## organosilicate glass (SiCOH) with CH2 as a quarter of its bridges (modelled as Si32C16O48H32), one CH4 molecule, at one cell's lowest site, centred 3.17 Å from the nearest atom of the undisturbed glass, closest contact H to H 2.69 Å, at rest
r2SCAN+rVV10 results
remark: the glass is a bond-switching model
harmonic wavenumber of the guest with the glass held still (highest mode): 3130 cm-1
harmonic wavenumber of the guest with the glass held still (2nd highest mode): 3120 cm-1
harmonic wavenumber of the guest with the glass held still (3rd highest mode): 3120 cm-1
harmonic wavenumber of the guest with the glass held still (4th highest mode): 3000 cm-1
harmonic wavenumber of the guest with the glass held still (5th highest mode): 1540 cm-1
harmonic wavenumber of the guest with the glass held still (6th highest mode): 1540 cm-1

## the gas-phase ion-pair formation e⁻ + ZnCpEt → ZnCp⁻ + C2H5⁺ + e⁻
PBE0-D3(BJ)//ωB97X-D3(BJ) results
remark: not checked against measurements
thermochemical threshold energy at 0 K: 9.08 eV

## the gas-phase dissociative ionization e⁻ + CH2CHO → C2H3 + O⁺ + 2 e⁻, parent molecule: vinoxy radical
B2GP-PLYP-D3(BJ)//ωB97X-D3(BJ) results
remark: not checked against measurements
thermochemical threshold energy at 0 K: 19.02 eV

## surface step Al(Me-amd)I2* → AlI2* + Me-amd* on the Al/Ir-terminated IrAl(110) surface, Me-amd: N,N'-dimethylacetamidinate
r2SCAN+rVV10//rev-vdW-DF2 results
remark: the same calculation in rev-vdW-DF2 missed its lab check; an adsorbate has partly split
activation barrier from the adsorbed reactant: 0.35 eV

## amorphous Si3N4 with surface densities of 4.3 NH2 and 4.3 NH per nm², reaction [C2H3O2]* + Ru(cymene)(chd) → [C2H3O2]Ru(cymene)* + chd (Ru(cymene)(chd) = (1,3-cyclohexadiene)(p-cymene)ruthenium) at a full inhibitor layer of acetic acid (bound by AcOH + NH2* → C2H3O2* + NH3; 4.3 per nm²), less one molecule per cell,, 1.16 nm² supercell
rev-vdW-DF2//r2SCAN+rVV10 results
remark: not checked against measurements; from a constrained structure, not a true saddle; its edge-sharing tetrahedra may be unusually reactive; one patch of a glass that a learned potential made; the slab has a lower form; the true top may be higher
transition-state energy (relative to the separated reactants): 2.35 eV
activation barrier (from the adsorbed state): 3.23 eV

## elementary step HCOOH* → HCOO* + H* on Cl-covered Mo(110) with 5.3 preadsorbed Cl atoms per nm², surface cell area 1.12 nm²
RPBE//rev-vdW-DF2 results
remark: not checked against measurements; the layer rearranges into a higher form than its reference, and a lower one may exist
reaction energy (each species adsorbed separately): -1.32 eV

## Hf0.5Zr0.5O2 (polar orthorhombic Pca2₁) doped with Sc on 18.8% of the cation sublattice and charge-balanced by vacancies on 4.69% of O sites, 0 GPa, Hf13Zr13Sc6O61 quasirandom supercell, single configuration
PBEsol results
remark: the polar phase is strongly distorted; a more distorted form of the stress-free polar phase is lower; linear only in small fields
mean static permittivity (at fixed strain): 30.8
static permittivity along the long axis a (at fixed strain): 24.5
static permittivity along b (at fixed strain): 27.9
static permittivity along the polar axis c (at fixed strain): 40.1

## monoclinic HfO2, point defect C_i, charge +3, spin 1/2, about C1 symmetry, nucleus: O with 1 C at 1.39 Å and 3 Hf at 2.24 to 2.30 Å, 1.39 Å from the atom with the most spin
HSE06 results
remark: this charge is never the stable one
isotropic ¹⁷O hyperfine coupling a: -23.1 MHz
axial ¹⁷O hyperfine coupling b (A∥ = a + 2b): -13.5 MHz
quadrupole coupling eQVzz/h of ¹⁷O: -7.53 MHz
field-gradient asymmetry η: 0.18
net spin on the atom (in its Voronoi cell): 0.072 electrons
net s spin on the atom (in its PAW sphere): 0.003 electrons

## Al/Nb-codoped HfO2 in the antipolar Pbca phase, 6.25 cation% Al and 6.25 cation% Nb, 0 GPa, Hf28Al2Nb2O64 quasirandom supercell, single configuration
LDA results
remark: not checked against measurements
energy relative to the polar Pca21 phase: -2.4 meV per formula unit

## gaseous CH2BrCH2
ωB97M-V//ωB97X-D3(BJ) results
remark: not checked against measurements
adiabatic electron affinity (the anion is in loosely held pieces): 3.18 eV

## dried amorphous SiO2, with strained, exposed Si and 1.4 free OH per nm², surface Si atom (bonded to 3 O, and to F of the adsorbate; 1.5 Å below the adsorbate-free surface's top heavy atom) beside reacted BF3 (split into BF2 (on O) and F (on Si)), coverage 0.69 per nm²
r2SCAN ΔSCF on r2SCAN+rVV10 geometries results
remark: its lab check passed, but had no case like this; one small patch, and a learned potential made the glass; the surface is metastable, as it has a lower form; other products may be lower
core-level Si 2p3/2 binding energy (from the vacuum level of the adsorbate-free surface, calibrated to one measured line): 109.31 eV
core-level Si 2p3/2 binding-energy shift (relative to the substrate's own line): 0.50 eV
initial-state part of the Si 2p3/2 shift (relative to the substrate's own line): 0.17 eV
final-state (screening) part of the Si 2p3/2 shift (relative to the substrate's own line): 0.33 eV

## gas-phase reaction GaH2(SiMe3) → GaH + SiHMe3
transition-state theory on PBE0-D3(BJ) results
remark: not checked against measurements
log10 of the high-pressure rate constant in s⁻¹ (200 °C): -2.5
log10 of the high-pressure rate constant in s⁻¹ (300 °C): 0.1
log10 of the high-pressure rate constant in s⁻¹ (400 °C): 2.0

## diamond (C), point defect Ba_C, charge-neutral
r2SCAN + T-matrix results
remark: not checked against measurements
resonant phonon-scattering frequency: 5.4 THz

## amorphous In-Ga-Zn oxide (In:Ga:Zn = 3:1:2), In atom (bonded to 6 O; 2.62 Å from the defect) at interstitial H (charge +1; as a hydroxyl; nearest metals Zn at 2.3 Å, Zn at 2.5 Å, Zn at 2.5 Å, In at 2.6 Å and In at 2.7 Å)
LAK on r2SCAN geometries results
remark: such values missed their lab check, which had only other elements; a learned potential made the glass
quadrupole coupling C_Q of ¹¹⁵In: -132 MHz

## Si(100)-(2×1), with one H on each dimer atom versus methylated amorphous SiO2 (a model of SiOCH), with 2.8 Si-CH3 and 1.4 OH per nm², initial uptake of SiH2I2 after the inhibitor (dimethylamino)trimethylsilane (100 Pa; a layer with a one-molecule gap in each cell wherever it stays, which leaves SiOCH with none), precursor at 10 Pa
transition-state theory on ωB97M-V//r2SCAN+rVV10 (no better than guessing on published processes) results
remark: r2SCAN+rVV10 missed its lab check on sticking probabilities; first steps on ideal surfaces, not a film's selectivity; one patch of a glass that a learned potential made; the limits are for a further step that takes 1 s or no time; the slab may have a lower form; this approach missed its lab check on selectivity; uptake on H-terminated Si is rough
lower limit of log10 of the uptake rate on H-terminated Si over that on SiOCH (250 °C): -7.0
lower limit of log10 of the uptake rate on H-terminated Si over that on SiOCH (400 °C): -5.0
lower limit of log10 of the uptake rate on H-terminated Si over that on SiOCH (550 °C): -3.8
upper limit of log10 of the uptake rate on H-terminated Si over that on SiOCH (250 °C): -5.5
upper limit of log10 of the uptake rate on H-terminated Si over that on SiOCH (400 °C): -3.9
upper limit of log10 of the uptake rate on H-terminated Si over that on SiOCH (550 °C): -2.8

## tellurium-doped ZrO2 in the polar Pca2_1 phase, Te on 12.5% of cation sites, mechanically free, single Zr28Te4O64 SQS, monodomain, long axis as 1, polarization as 3, sign of P taken from the fluorite reference
r2SCAN+rVV10 results
remark: not checked against measurements
piezoelectric constant e33: -0.86 C/m²
piezoelectric constant e31: -1.55 C/m²
piezoelectric constant e32: -1.20 C/m²
piezoelectric constant e15: -0.48 C/m²
piezoelectric constant e24: 0.76 C/m²